Calculated properties

triclinic Ge4Se3S (P-1), rhenium-for-germanium substitution (Re_Ge), chemically ordered alloy, 2i lattice site, coordination shell of 1 S and 2 Se with mean radius 2.53 Å
functional: DD-RSH-CAM
remark: spin-orbit coupling matters here, and is left out; less sure for a partly filled d or f shell
(0/+) defect level above the top of the valence band: 0.29 eV
(0/+) defect level below the bottom of the conduction band: 1.12 eV
(−/0) defect level above the top of the valence band: 0.65 eV
(−/0) defect level below the bottom of the conduction band: 0.77 eV

wurtzite GaN (P63mc), Mg on Ga's site next to a vacancy of Ga, net spin 2 μB at charge -2 and 1 μB at charge -3
functional: DFT-HSE06
remark: the pair isn't bound at some charges
(3−/2−) defect level above the top of the valence band: 2.18 eV
(3−/2−) defect level below the bottom of the conduction band: 1.03 eV

orthorhombic ZrPbO3 (Pbam), cobalt interstitial (Co_i)
functional: G0W0@r2SCAN + r2SCAN relaxation energies
remark: a lower state may be missing; less sure for a partly filled d or f shell; a charge may not be stable; the host's gap is unsure; not converged with the cell's size; not checked against measurements
(−/0) defect level above the top of the valence band: 3.32 eV
(3−/−) defect level above the top of the valence band: 3.82 eV

zinc-blende ZnSe, phosphorus-for-selenium substitution (P_Se), overall spin moment 1 μB when the defect charge is 0, 0 μB when it is -1
functional: DFT-r2SCAN
remark: depends on the cell's size; this method missed its lab check
(−/0) defect level above the top of the valence band: 0.17 eV
(−/0) defect level below the bottom of the conduction band: 1.70 eV
observed: ZnSe (F-43m): defect level above the valence band = 500 meV, or 0.5 eV (for P, acceptor, deeper of two levels), defect level above the valence band = 400 meV (for P, acceptor, substitutional)

interstitial O in amorphous In-Ga-Zn-O with an In:Ga:Zn atomic ratio of 2:3:1, at the position where it settles into a peroxide moiety at charge 0, one O bridging In atoms at 2.11 and 2.17 Å, the other bridging In atoms at 2.12 and 2.12 Å
functional: DFT-r2SCAN
remark: a learned potential made the glass; not checked against measurements, and a related check on crystals missed; one site in one model; includes a lasting rearrangement of the glass
(2−/0) defect level above the top of the valence band: 0.20 eV

tetragonal ZnMgSe2 (P-4m2), scandium-for-zinc substitution (Sc_Zn), ordered alloy
functional: r2SCAN+rVV10 with HSE06 band edges + a polaron self-interaction correction
remark: less sure for a partly filled d or f shell; the host's gap may be too narrow; this method missed its lab check
(0/+) defect level above the top of the valence band: 2.40 eV
(0/+) defect level below the bottom of the conduction band: 0.54 eV

an extra Rh atom in amorphous SiBCN with 8% H, mean over cells' lowest sites
functional: PBEsol on r2SCAN geometries
remark: not checked against measurements; the glass is a bond-switching model; the guest binds to a flaw of the glass in some cells; charge or spin leaves the guest in some cells; an electronic state is unsure; this method may prefer other sites
(−/+) defect level above the top of the valence band: 1.05 eV

cubic Sc2O3 (Ia-3), palladium interstitial (Pd_i)
functional: r2SCAN with HSE06 band edges
remark: a lower state may be missing; less sure for a partly filled d or f shell; an unsure finite-size correction; the host's gap may be too narrow
(3+/4+) defect level above the top of the valence band: 1.04 eV
(3+/4+) defect level below the bottom of the conduction band: 4.66 eV
(2+/3+) defect level above the top of the valence band: 1.35 eV
(2+/3+) defect level below the bottom of the conduction band: 4.35 eV

tetragonal PbTiO3 (P4mm), Re on Pb's site
functional: DFT-HSE06
remark: spin-orbit coupling matters here, and is left out; less sure for a partly filled d or f shell; the host's gap is unsure
(2+/4+) defect level above the top of the valence band: 1.67 eV
(2+/4+) defect level below the bottom of the conduction band: 1.44 eV
(−/0) defect level above the top of the valence band: 2.21 eV
(−/0) defect level below the bottom of the conduction band: 0.91 eV

4H-SiC, aluminum-for-silicon substitution neighboring a vanadium-for-silicon substitution, most stable configuration of each charge state
functional: DD-r2SCAN
remark: the pair may not be bound; not checked against measurements
(2−/−) defect level above the top of the valence band: 2.68 eV
pressure coefficient of the (-1/-2) transition level relative to the valence band maximum: 17 meV/GPa
pressure derivative of the (-1/-2) level depth below the conduction-band minimum: -14 meV/GPa

interstitial O in amorphous In-Ga oxide (In:Ga = 1:5), at a site where it rests at charge 0 as a peroxide ion, with O bonded to Ga at 2.00 Å, Ga at 2.02 Å, and O bonded to Ga at 1.86 Å, In at 2.52 Å
functional: HISS
remark: a learned potential made the glass; not checked against measurements, and a related check on crystals missed; a single hole may be bound too weakly; one site in one model; includes a lasting rearrangement of the glass
(2−/−) defect level above the top of the valence band: 1.78 eV

A-La2O3, indium-for-lanthanum substitution (In_La)
functional: DD-RSH-CAM
remark: r2SCAN misplaces the host's 4f levels; the carriers may be the host's own; a charge may not be stable; the host's gap may be too wide
(0/2+) defect level above the top of the valence band: 1.98 eV
(0/2+) defect level below the bottom of the conduction band: 4.25 eV

1T-HfS2 (P-3m1), interstitial Au
functional: DD-RSH-CAM
remark: not converged with the cell's size; a lower state may be missing; spin-orbit coupling matters here, and is left out; less sure for a partly filled d or f shell; a charge may not be stable; this method missed its lab check
(2+/3+) defect level above the top of the valence band: 0.40 eV
(2+/3+) defect level below the bottom of the conduction band: 1.66 eV

cristobalite-like GeSe2 (I-42d), Er on Ge's site
functional: DFT-HSE06
remark: the host's gap may be too narrow; not checked against measurements; 4f levels left out
(−/+) defect level above the top of the valence band: 0.64 eV
(−/+) defect level below the bottom of the conduction band: 1.81 eV

w-AlN, boron-for-aluminum substitution neighboring a scandium-for-aluminum substitution (B_Al–Sc_Al), most stable configuration of each charge state
functional: DFT-r2SCAN
remark: its two charges lie on unlike sites or axes; not checked against measurements
(0/+) defect level above the top of the valence band: 0.38 eV
pressure coefficient of the (+1/0) transition level relative to the valence band maximum: -37 meV/GPa
pressure derivative of the (+1/0) level depth below the conduction-band minimum: 79 meV/GPa

Co atom inserted into amorphous HfAl2O5, mean over the most stable site of each cell
functional: r2SCAN+rVV10 on r2SCAN geometries
remark: not checked against measurements; a learned potential made the glass
(2+/3+) defect level above the top of the valence band: 0.80 eV
(+/2+) defect level above the top of the valence band: 2.76 eV
(0/+) defect level above the top of the valence band: 3.80 eV
(−/0) defect level above the top of the valence band: 4.10 eV

cubic Al3InP4 (P-43m), sodium interstitial (Na_i), ordered alloy
functional: r2SCAN with HSE06 band edges + a hydrogenic model with r2SCAN's band mass
remark: a lower state may be missing; the host's gap may be too narrow
(0/+) defect level above the top of the valence band: 2.32 eV
(0/+) defect level below the bottom of the conduction band: 0.08 eV

Zr atom inserted into amorphous HfO2, mean over the most stable site of each cell
functional: DFT-r2SCAN
remark: not checked against measurements; a learned potential made the glass; charge or spin leaves the guest in some cells; a charge between them is left out, as it didn't stay on the guest
(+/3+) defect level above the top of the valence band: 3.38 eV

Ga on Sn's site beside a vacancy of S in free-standing monolayer 1T-SnS2
functional: r2SCAN+rVV10 with spin–orbit coupling
remark: such values missed their lab check
(−/0) defect level above the top of the valence band: 1.81 eV
(−/0) defect level below the bottom of the conduction band: 0.14 eV
ε(0/-1) vs. vacuum: -5.30 eV

tetragonal Al2SbAs (P-4m2), potassium-for-aluminum substitution (K_Al), ordered alloy
functional: DFT-HSE06
remark: spin-orbit coupling matters here, and is left out
(2−/−) defect level above the top of the valence band: 0.88 eV
(2−/−) defect level below the bottom of the conduction band: 0.47 eV

an extra La atom in amorphous GeO2, mean over cells' lowest sites
functional: HSE06 on r2SCAN geometries
remark: not checked against measurements; a learned potential made the glass
(+/3+) defect level above the top of the valence band: 2.36 eV

tetragonal rutile SnO2, vanadium-for-tin substitution, most stable configuration of each charge state
functional: DFT-r2SCAN
remark: not checked against measurements
(0/+) defect level above the top of the valence band: 0.79 eV
pressure coefficient of the (+1/0) transition level relative to the valence band maximum: 9 meV/GPa
pressure derivative of the (+1/0) level depth below the conduction-band minimum: 44 meV/GPa

zinc-blende CdTe, hafnium-for-cadmium substitution (Hf_Cd)
functional: r2SCAN+rVV10 with HSE06 band edges + a polaron self-interaction correction
remark: spin-orbit coupling matters here, and is left out; less sure for a partly filled d or f shell
(+/2+) defect level above the top of the valence band: 1.19 eV
(+/2+) defect level below the bottom of the conduction band: 0.38 eV

monoclinic Ga2O3, carbon-for-oxygen substitution neighboring a germanium-for-gallium substitution (C_O–Ge_Ga), most stable configuration of each charge state
functional: DFT-HSE06
remark: its two charges lie on unlike sites or axes; not checked against measurements
(−/0) defect level above the top of the valence band: 3.40 eV
pressure coefficient of the (0/-1) transition level relative to the valence band maximum: 27 meV/GPa
pressure derivative of the (0/-1) level depth below the conduction-band minimum: 19 meV/GPa

cubic diamond (C), native carbon interstitial neighboring the hydrogen interstitial (C_i–H_i), overall spin moment 1 μB when the defect charge is 0, 0 μB when it is -1
functional: HISS
remark: this method missed its lab check
(−/0) defect level above the top of the valence band: 4.81 eV
(−/0) defect level below the bottom of the conduction band: 1.21 eV

cubic Zn7MgSe8 (F-43m), antimony-for-magnesium substitution (Sb_Mg), ordered alloy
functional: G0W0@r2SCAN + r2SCAN relaxation energies
remark: the host's gap may be too narrow; not converged with the cell's size; not checked against measurements
(+/2+) defect level above the top of the valence band: 0.68 eV
(0/+) defect level above the top of the valence band: 2.30 eV

α-TeO2 (P41212), Li on Te's site
functional: DFT-HSE06
remark: the host's gap may be too narrow
(3−/−) defect level above the top of the valence band: 1.41 eV
(3−/−) defect level below the bottom of the conduction band: 2.78 eV

rutile GeO2, gold interstitial (Au_i)
functional: r2SCAN with HSE06 band edges
remark: a lower state may be missing; spin-orbit coupling matters here, and is left out; less sure for a partly filled d or f shell; a charge may not be stable; an unsure finite-size correction; the host's gap may be too narrow
(4+/5+) defect level above the top of the valence band: 0.14 eV
(4+/5+) defect level below the bottom of the conduction band: 3.61 eV

Al8SbAs7 (F-43m), Ir on Al's site, an ordered alloy, on the 16e site with 3 As + 1 Sb neighbours at a mean 2.49 Å
functional: r2SCAN with HSE06 band edges
remark: spin-orbit coupling matters here, and is left out; less sure for a partly filled d or f shell
(0/+) defect level above the top of the valence band: 0.78 eV
(0/+) defect level below the bottom of the conduction band: 0.88 eV
(−/0) defect level above the top of the valence band: 1.35 eV
(−/0) defect level below the bottom of the conduction band: 0.31 eV

luzonite Ga3AlAs4 (P-43m), Ta on Ga's site, an ordered alloy
functional: r2SCAN with HSE06 band edges
remark: spin-orbit coupling matters here, and is left out; less sure for a partly filled d or f shell
(0/+) defect level above the top of the valence band: 0.72 eV
(0/+) defect level below the bottom of the conduction band: 0.95 eV

rhombohedral TiBaO3 (R3m), gold interstitial (Au_i)
functional: DFT-HSE06
remark: a lower state may be missing; spin-orbit coupling matters here, and is left out; less sure for a partly filled d or f shell; the carriers may be the host's own; a charge may not be stable; the host's gap is unsure; this method missed its lab check
(3+/4+) defect level above the top of the valence band: 0.37 eV
(3+/4+) defect level below the bottom of the conduction band: 3.79 eV

monoclinic ZnGaInO4 (P2/m), silicon-for-gallium substitution neighboring the fluorine interstitial (Si_Ga–F_i), cation-ordered structure, total magnetic moment 2 μB for q = +2 and 1 μB for q = +1
functional: DD-r2SCAN
remark: the same atoms are lower as another defect; the pair isn't bound at some charges
(+/2+) defect level above the top of the valence band: 0.80 eV
(+/2+) defect level below the bottom of the conduction band: 3.29 eV